{"formula": "Li4Mg2SiGeO8", "sg": "Pm, no. 6", "xc": "GGA-PBEsol", "effective mass of electrons [m₀]": 0.47}
{"formula": "Al2AsSb", "sg": "R3m", "xc": "PBEsol+D3(BJ)", "effective mass of electrons [m₀]": 0.08}